DFT results

SbSe4Zr (C2/m) was studied in r2SCAN+rVV10, where its bulk modulus K equals 32 GPa.
Within r2SCAN, LaSc3S6 (P21/m) is found to have a bulk modulus K of 82 GPa.
LaNi2GaP (P4/nmm) was studied in r2SCAN, where its bulk modulus K equals 130 GPa.
Within r2SCAN, GaNi6Sn (P-6m2) is found to have a bulk modulus K of 191 GPa.
BaIn4Pt2Rh (R-3m) was studied in r2SCAN, where its bulk modulus K equals 70 GPa.
Within r2SCAN, CaF6LaNa (P3) is found to have a bulk modulus K of 79 GPa.
Within r2SCAN, Al2Ni2Y (P4/nmm) is found to have a bulk modulus K of 115 GPa.
Within r2SCAN, Zr5Si2Bi (I4/mcm) is found to have a bulk modulus K of 122 GPa.
PtRb2Te2 (Immm) was studied in r2SCAN+rVV10, where its bulk modulus K equals 27 GPa.
Ba3MgTiWO9 (P63mc) was studied in r2SCAN, where its bulk modulus K equals 120 GPa.
Within r2SCAN, Rb3HSe2O8 (trirubidium hydrogen diselenate) (C2/c) is found to have a bulk modulus K of 24 GPa.
Within r2SCAN, huttonite (thorium silicate) is found to have a bulk modulus K of 164 GPa.